DFT results

amorphous SiO₂ bearing 4.1 OH groups per square nanometer, C atom (in C16H41HfN4; bonded to 2 H, N and C; C-N 1.45 Å, C-C 1.52 Å; one of 5 alike) of reacted Hf(NEt2)4 (turned into C16H41HfN4 (with H from the slab, on O)), surface concentration Γ = 0.34 nm⁻² by PBEsol ΔSCF on r2SCAN+rVV10 geometries (remark: its lab check passed, but had no case like this; one small patch, and a learned potential made the glass; the surface is metastable, as it has a lower form; other products may be lower) -> BE(C 1s) relative to E_vac of the surface prior to adsorption (single-line experimental calibration) 290.62 eV
transition state of the gas-phase ligand exchange Mo(CH2CHCH2)Cp(CO)2 + Si2H6 → MoHCp(CO)2 + CH2CHCH2SiH2SiH3, singlet PES by ωB97X-D3(BJ) -> length of the breaking Mo–C bond 2.41 Å, Mayer bond order of the scissile molybdenum–carbon bond 0.81, length of the breaking Si–H bond 1.72 Å, Mayer bond order of the scissile silicon–hydrogen bond 0.36, distance between the Mo and H atoms of the bond being made 1.79 Å, MBO of the forming Mo–H bond 0.48
SiClN(CH₃)₂* dissociation to N(CH₃)₂* + SiCl* on NiSi₂(111)-Si by RPBE//rev-vdW-DF2 (remark: not checked against measurements) -> reaction energy for separately adsorbed reactants and products 0.07 eV
aqueous cleavage of the Si-O bond of SiH-O at a corner of the cage Si4O6, whose other corners bear H (a cluster model of hydrogen silsesquioxane) by HF2⁻, 3 added explicit waters, c(etchant) = 1 mol/L, along the associative path by ωB97M-V/C-PCM//B3LYP-D4 (remark: this method missed its lab check; the change with temperature is unreliable; rough, as its top isn't a saddle) -> lg(k/s⁻¹) per bond from Eyring theory at 80 °C and c(etchant) = 1 mol/L 5.8
a-InGaZnO (In:Ga:Zn = 1:2:1), O atom (neighbours In at 2.12 Å (which has 5 O), In at 2.14 Å (5 O), Zn at 2.14 Å (5 O), In at 2.23 Å (6 O); 3.18 Å from the defect) at an O vacancy (charge +1; the missing O was bonded to 1 In, 2 Ga and 1 Zn; nearest metals Ga at 1.8 Å, In at 1.9 Å, Ga at 2.5 Å, Zn at 2.6 Å and Ga at 3.8 Å) by HSE06 on r2SCAN geometries (remark: not checked against measurements; a learned potential made the glass; this form is never the stable one in HSE06) -> A_iso(¹⁷O) -27.2 MHz, principal ¹⁷O hyperfine coupling constant of smallest magnitude -17.6 MHz, intermediate-magnitude principal component of the oxygen-17 hyperfine interaction -17.8 MHz, principal ¹⁷O hyperfine coupling constant of largest magnitude -46.2 MHz
amorphous Si₃N₄ film surface with NH₂ and NH site densities of 4.3 and 4.3 nm⁻², respectively, reaction Ru(chd)(CO)3 → Ru(chd)(CO)2* + CO (Ru(chd)(CO)3 = tricarbonyl(1,3-cyclohexadiene)ruthenium) at a full inhibitor layer of acetylacetone (enol) (bound by Hacac + NH2* → C5H7O2* + NH3; 3.4 per nm²), in-plane cell area 1.16 nm², pressure of the gas 10 Pa by transition-state theory on HSE06-D3(BJ)//r2SCAN+rVV10 (remark: not checked against measurements; from a constrained structure, not a true saddle; its edge-sharing tetrahedra may be unusually reactive; one patch of a glass that a learned potential made; the slab has a lower form; with estimated vibrations) -> base-10 logarithm of the unimolecular rate constant from the adsorbed state in s⁻¹ at 250 °C -41.4
TiN in Fm-3m, S trapped at a vacancy of Ti, S next to 2 N by r2SCAN -> S Bader charge 0.12 e, V_Bader(S) 12.8 Å^3
clean monoclinic WO₃(001), ordered monolayer of the carboxylic acid C9H18O2 (R-COOH → RCOO* + H*, R = octyl, H* on a surface anion) by r2SCAN+rVV10 on rev-vdW-DF2 geometries (remark: this kind of calculation missed its lab check; at one density or more, protons moved, so the layer isn't quite the equation's product) -> most favorable packing density by energy per molecule (1.84 or 3.69) 3.69 molecules/nm²
fluorinated wurtzite ZnO(10-10), with 11.9 F per nm², reaction Zn* + 2 F* + NH3(g) → Zn vacancy + ZnF2(NH3)(g) at a top Zn atom (originally bonded to 4 F and 1 O), 1.34 nm² cell by r2SCAN+rVV10 (remark: not checked against measurements; the surface is metastable, as it has a lower form) -> energy change of the overall reaction per etched atom 1.78 eV
step RuO(L)* → Ru(L)* + O* on Ru(0001) (L = N,N'-dimethylacetamidinate), Me-amd: N,N'-dimethylacetamidinate by optB88-vdW//rev-vdW-DF2 (remark: the same calculation in rev-vdW-DF2 missed its lab check) -> forward barrier Ea,fwd, referenced to the adsorbed reactant 0.55 eV
gaseous Zr(vinyl)4, name: tetravinylzirconium by ωB97M-V//ωB97X-D3(BJ) -> ΔE_relax (cation, neutral geometry → rearranged cation geometry) -3.93 eV
gaseous ZnMe(SiH3), name: methyl(silyl)zinc by B2GP-PLYP-D3(BJ)//ωB97X-D3(BJ) (remark: not checked against measurements; the ion is at best metastable) -> AEA -0.13 eV, VDE (anion) 0.51 eV
reaction Ir(EtCp)(cod)(g) + SiHCl3(g) + 7/2 H2(g) → IrSi(s) + cyclo[C(CHCH3)CHCHCHCH](g) + 2 C2H4(g) + C2H2(g) + 2 CH4(g) + 3 HCl(g), cod: 1,5-cyclooctadiene by RPBE//rev-vdW-DF2 (remark: this method missed its lab check, putting depositions too far uphill) -> ΔE_rxn (electronic) 1.55 eV, ΔG_rxn (200 °C, each gas at 1 bar) -1.70 eV, ΔG_rxn (300 °C, each gas at 1 bar) -2.38 eV, ΔG_rxn (400 °C, each gas at 1 bar) -3.05 eV
NiSi in Pnma, free-standing 1.11 nm thick (001) film, 16 atomic layers, both faces Si-terminated and cut 0.59 Å above the next Ni layer by PBEsol on rescaled r2SCAN geometries (remark: this method missed its lab check on elements' work functions) -> workfunction ϕ 4.51 eV
the reaction COH* → OH* + C* on Rh(211) by r2SCAN+rVV10//rev-vdW-DF2 (remark: the same calculation in rev-vdW-DF2 missed its lab check; the slab's lower magnetic state isn't used) -> forward barrier Ea,fwd, referenced to the adsorbed reactant 0.90 eV
Zn-substituted GaN (P63mc, Ga-site dopant fraction 1.39%, dopant density 6.1×10²⁰ cm⁻³), neutral dopants arranged periodically, fixed undoped r2SCAN cell, without spin-orbit interaction by r2SCAN (remark: not checked against measurements) -> number of valence-band holes per acceptor 1
the second intermediate in the aqueous cleavage of the Hf-O bond of Hf(OH)3-OHf(OH)3 (a cluster model of HfO2) by HF2⁻, 3 further explicit waters, etchant at 1 mol/L, a path on which the metal first binds the new group; at this point: with the bond whole and a new group other than water on the metal by ωB97M-V/SMD//B3LYP-D4 -> bond order (Wiberg) of the Hf–O linkage to the departing fragment 0.47, charge of the central Hf in Knizia's intrinsic atomic orbital scheme 1.77 e, IAO atomic charge on the departing O atom -0.82 e, WBI of the newly formed Hf–F bond 0.66
NbB2 in P6/mmm, Ru migration by the vacancy mechanism, on Nb's site, paired with a vacancy of Nb by r2SCAN -> Bader atomic charge of ruthenium in the transition-state configuration -0.11 e, m_Ru at the TS 0.0 μB, defect relaxation volume in the saddle-point configuration 2.2 Å^3, minimum Ru-B distance at the transition state 2.13 Å, minimum Ru-Nb distance at the transition state 2.60 Å
a-InGaZnO (In:Ga:Zn = 1:3:2), O atom (bonded to 2 Ga and 2 Zn; 3.46 Å from the defect) at an O vacancy holding one H (charge +1; as H on metal; the missing O was bonded to 2 In and 1 Ga; nearest metals Ga at 1.8 Å, In at 2.1 Å, In at 2.2 Å, Ga at 3.1 Å and Ga at 3.2 Å) by r2SCAN (remark: not checked against measurements; a learned potential made the glass; without the cell's charged background, about 0.2 eV higher per unit of positive charge; with the core hole its sign may differ) -> ΔEB(O 1s, initial state) with respect to the pristine-film O average 0.84 eV, O 1s BE shift (initial state only, same atom, defective minus pristine) 0.15 eV
glassy Si₂N₂O, one H2 molecule, TS at one cell's bottleneck, 7 Si/5 N/2 O ring, center 1.96 Å from nearest undisplaced glass atom, min. contact H–O 1.99 Å by r2SCAN+rVV10 (remark: a learned potential made the glass) -> net charge of the molecule from Bader analysis -0.03 e, guest molecule bond length 0.753 Å, largest single-atom displacement of the glass network 0.23 Å, strain energy stored in the glass 0.25 eV
monoclinic HfO₂, fluorine interstitial, spin state with total moment 1 μB for defect charge 0 and 0 μB for defect charge -1, metastable form of the defect at charge 0 by DD-r2SCAN (remark: the host also self-traps holes; such barriers missed their lab check, and real ones can be far lower) -> Eb (Marcus), hole capture, q = -1 0.00 eV
gas-phase reaction BMe2(OiPr) → BMe2(OH) + propene by CCSD(T)//PBE0-D3(BJ) (remark: not checked against measurements) -> ΔH^‡(298 K), single step 261.7 kJ mol⁻¹
layered hexagonal phase of GaN with a lutetium cation fraction of 8.33%, constrained to stay flat, wz (0001) in-plane lattice, ε∥ = +1%, 1 SQS, Ga₄₄Lu₄N₄₈ by LDA (remark: not checked against measurements) -> unit-cell parameter a 3.227 Å, cell parameter c 4.907 Å
the gas-phase dissociative electron attachment e⁻ + Mo(O)EtCl → Mo(O)Et⁻ + Cl by r2SCAN-D4//ωB97X-D3(BJ) (remark: not checked against measurements; a ground state's spin is unsure) -> thermodynamic threshold energy at 0 K 3.78 eV
isolated Mo adatom on one Ta layer pseudomorphic with W(110) by transition-state theory on PBEsol with r2SCAN+rVV10's prefactor (remark: not checked against measurements; the added element's arrangement is assumed) -> per-path rate constant for hopping in the lowest-barrier direction at 25 °C 4000 s⁻¹, per-path rate constant for hopping in the lowest-barrier direction at 100 °C 230000 s⁻¹, per-path rate constant for hopping in the lowest-barrier direction at 250 °C 2.3e+07 s⁻¹, per-path rate constant for hopping in the lowest-barrier direction at 400 °C 2.9e+08 s⁻¹
diamond cubic Si in Fd3̄m, cubic, substitutional indium adjacent to substitutional aluminum, charge -1, spin 1/2, about C3v symmetry, nucleus: Si with 4 Si at 2.35 to 2.36 Å, 7.92 Å from the atom with the most spin, mean of 3 alike by HSE06 (remark: the isotropic part lacks core polarization) -> smallest-magnitude principal value of the ²⁹Si hyperfine tensor -8.43 MHz, ²⁹Si principal hyperfine coupling constant (intermediate in magnitude) -8.76 MHz, ²⁹Si principal hyperfine coupling constant of largest magnitude -13.5 MHz
amorphous GaZnO_x (Ga/Zn = 1/1), O atom (bonded to 2 Ga and 1 Zn; 3.47 Å from the defect) at an O vacancy (charge 0; the missing O was bonded to 2 Ga and 2 Zn; nearest metals Zn at 1.7 Å, Ga at 1.8 Å, Ga at 1.8 Å, Zn at 2.6 Å and Zn at 3.1 Å) by HSE06 on r2SCAN geometries (remark: such values missed their lab check; a learned potential made the glass) -> C_Q (e²qQ/h) of ¹⁷O 6.21 MHz
ZnInGaO₄ in R3m, rhombohedral, tantalum substituting for zinc, modeled as ordered, net charge +3 per defect, ignoring phonon scattering by free carriers, mean over all directions by r2SCAN + T-matrix and Boltzmann transport (remark: this method missed its lab check on dopants that give free carriers; the defect's scattering is probably a little low; the real, disordered material conducts heat much less well) -> lattice thermal conductivity at 300 K for a defect concentration of 1 × 10¹⁷ cm⁻³ 24.7 W/(m K), phononic thermal conductivity at 300 K with 1 × 10¹⁸ defects per cubic centimeter 24.5 W/(m K), κL at 300 K with 1 × 10¹⁹ defects/cm³ 22.8 W/(m K), κL at 300 K with 1 × 10²⁰ defects/cm³ 16.5 W/(m K), phonon heat conductivity for 1 × 10²¹ defects per cubic centimeter at 300 K 8.31 W/(m K)
gaseous IrOBr2⁺, singlet, cation of: dibromooxoiridium by ωB97M-V//ωB97X-D3(BJ) -> ΔE_elec(triplet − singlet) 0.17 eV
baddeleyite (ZrO₂), hydrogen interstitial adjacent to nitrogen substituting for oxygen, charge +2, on the O site with 3 Zr at 2.05 to 2.16 Å, atom: Zr with 6 O at 2.10 to 2.23 Å and 1 N at 2.30 Å, 2.3 Å from the defect by r2SCAN -> QTAIM atomic charge of Zr in the ground state 2.63 e, defect-induced change in the Bader charge on zirconium -0.03 e
amorphous Ga2O3, O atom (bonded to 4 Ga at 1.83 to 2.13 Å), defect-free, quenched sample 2 by HSE06 on r2SCAN geometries (remark: such values missed their lab check; a learned potential made the glass) -> C_Q (e²qQ/h) of ¹⁷O -3.36 MHz
aqueous InF₂(H₂O)-OIn(OH)₂(H₂O) + F⁻ reaction (In–O cleavage, In₂O₃ cluster model), extra explicit waters: 3, etchant: 1 M, path: new group binds to the metal first by ωB97M-V/SMD//B3LYP-D4 (remark: this method missed its lab check; the metal has fewer neighbors than in many solids, so may react far more easily than its film; the metal may hold too few waters; ωB97M-V's barriers on metals are below measured ones; forms with a further bridge, which can be much lower, were left out) -> effective activation Gibbs energy at 25 °C (maximum rise above the lowest preceding minimum, reactants included) 53.2 kJ mol⁻¹, lg(k/s⁻¹) per bond from Eyring theory at 25 °C and c(etchant) = 1 mol/L 3.5